Computed values

- W4TeS7, free-standing 2D crystal: PET-OMAD-S (machine-learned potential) energy of mixing from WTe2 and WS2 as such sheets -0.305 meV/atom